Calculated properties

crystal  symmetry  system  functional  remark  result
Y5Zn  P4/mmm, no. 123  -  PBEsol  -  V/N 27.8 Å3/atom
BaMnCoP2  -  (100) film, about 8 Å thick  r2SCAN  doubtful  DOS within ~0.2 eV of EF 0.315 states/eV per atom; spin polarization near EF 11.98 %; largest atomic spin magnetic moment 3.518 Bohr magnetons
ZrPdGe  Pnma, no. 62  Al substitutional on Ge (Al_Ge), 1-in-8 replacement  r2SCAN+SOC  doubtful: it includes the strain energy of another functional's geometry  substitution energy 0.62 eV
HfOsP  P31m, no. 157  S substitutional on P (S_P) (next to 6 Hf and 3 Os), 1-in-9 replacement  PBEsol  -  substitution energy 1.08 eV
CoCNO2H5Cl2  C2/c, no. 15  neutral vacancy on the H sublattice (V_H) (site 2 of 3), supercell of 48 atoms  PBEsol+DMFT  -  largest persistent d-electron local moment in the paramagnet 2.852 Bohr magnetons; largest instantaneous d-shell magnetic moment 2.878 Bohr magnetons
TiPtS4  P-3m1, no. 164  Ta substitutional on Ti (Ta_Ti), 1-in-4 replacement  rev-vdW-DF2  -  unit-cell parameter a 3.481 Å; c 10.92 Å; average bond length at the dopant site (6 nearest neighbors) 2.471 Å; per-atom volume change ΔV/V0 1.107 %
Zr6FeAs2  P-62m, no. 189  P substitutional on As (P_As), 1-in-6 replacement  MS1  -  DOS within ~0.4 eV of EF 0.884 states/eV per atom
LaYAgZn  P4mm, no. 99  -  PBEsol  without LO-TO splitting  highest-frequency Γ mode without LO–TO splitting 139 cm-1
In6GaBi  P4/mmm, no. 123  -  r2SCAN  -  V/N 26.3 Å3/atom
Pd5HgP  P4/mmm  -  LDA  -  DOS within ~0.4 eV of EF 0.415 states/eV per atom
SrLa4Se5  I4/mmm, no. 139  -  r2SCAN  -  unit-cell parameter a 4.328 Å; c 30.75 Å; mass density 5.984 g cm⁻³; ⟨dNN⟩ 3.045 Å; shortest nearest-neighbor distance 3.030 Å
SbSeCl  P6_3mc, no. 186  two-dimensional crystal, 3 ML  HSE06+D3  -  theoretical Eg 0.36 eV